Simulation summary

compound, space group, functional, remark, relative energy vs. the 2H polytype [meV/atom]
ReTe2, Pa-3, PBEsol, doubtful: it includes the strain energy of another functional's geometry, 18.85